barium lanthanum selenide (BaLa2Se4) in I-42d by r²SCAN+rVV10 => ∂Eg/∂p -16.3 meV/GPa, computed hydrostatic deformation potential of the gap (dE_g/dlnV) 0.95 eV, computed hydrostatic deformation potential of the lowest direct gap (dE/d ln V) 0.58 eV, incompressibility K 58.4 GPa
zirconium titanium rhodium antimonide (ZrTiRh2Sb2) in Pm by r²SCAN shifted to the HSE06 gap => RI (λ = 589 nm, ⊥ ab plane) 5.05, index of refraction along a at a wavelength of 589 nm 5.10, refractive index for 589 nm light polarised parallel to the b-axis 5.12
C16H24N6O6S2 in P-1 by r²SCAN+rVV10 shifted to the HSE06 gap => energy at which direct absorption first reaches 1 per micrometre 5.17 eV, computed excess of the optical onset over the energy gap 0.13 eV, energy at which direct absorption first reaches 10 per micrometre 5.17 eV, direct contribution to the absorption coefficient at 589 nm 0.00 per μm, theoretical maximum power conversion efficiency of a 0.5 μm thick solar cell from direct absorption 0.0 %
Na3Cr2SbTe6 in C2/m by r²SCAN+rVV10 shifted to the HSE06 gap => 589 nm refractive index for polarization 6° off the c-axis 3.69, index of refraction at 589 nm approximately perpendicular to the bc-plane 4.08, refractive index for 589 nm light polarised parallel to the b-axis 4.38
rubidium sodium molybdenum fluoride (RbNa2MoF6) in Pnnm by r²SCAN+U => hole mass along the a-axis 8.4 m₀, mh* along b 43 m₀
KMnTiCl6 in C2/c by r²SCAN+U+rVV10 shifted to the HSE06 gap => computed excess of the optical onset over the energy gap 0.26 eV, energy at which direct absorption first reaches 10 per micrometre 4.79 eV, direct contribution to the absorption coefficient at 589 nm 0.00 per μm, theoretical maximum power conversion efficiency of a 0.5 μm thick solar cell from direct absorption 2.6 %
Sr3(SH)4S in P-3m1 by r²SCAN+rVV10 => electron density-of-states effective mass 2.2 m₀, electron effective density of states (Nc) at room temperature 7.9e+19 per cm³, energy separation between the two lowest conduction bands 0.52 eV, mh* 1.6 m₀, DOS effective mass m*_DOS (holes) 2.5 m₀, valence band effective density of states Nv at room temperature 9.9e+19 per cm³
intermetallic TmPdGa in Pnma by r2SCAN meta-GGA => reflectance at 450 nm 42 %, reflectance at 550 nm 55 %, reflectance at 633 nm 62 %, reflectance at 650 nm 61 %
potassium tin bromide (KSn2Br5) in I4/mcm by r²SCAN+rVV10 => incompressibility 17 GPa
La5Ir2AuIn2 in P4/mbm by r2SCAN meta-GGA => ΔHf -0.7 eV/atom
chromium telluride (CrTe5) in P2/m by r²SCAN+rVV10 => density of states at the Fermi energy 0.22 per eV per atom
rubidium niobium oxide (RbNbO3) in P-1 by r2SCAN meta-GGA => electron density-of-states effective mass 5.8 m₀, electron effective density of states (Nc) at room temperature 3.5e+20 per cm³, energy separation between the two lowest conduction bands 0.14 eV, mh* 5.5 m₀, DOS effective mass m*_DOS (holes) 7.5 m₀, valence band effective density of states Nv at room temperature 5.1e+20 per cm³